Calculated properties

1. 4H-SiC, Ru interstitial (Ruᵢ), 4H polytype, charge -1, spin 1/2, about C1 symmetry, nucleus: Si with 3 C at 1.85 to 1.96 Å and 1 Ru at 2.16 Å, 2.16 Å from the atom with the most spin: DD-PBE0 on HSE06 geometries (remark: the isotropic part lacks core polarization) isotropic hyperfine constant a(²⁹Si) -34.3 MHz, b(²⁹Si) (A∥ = a + 2b) -4.93 MHz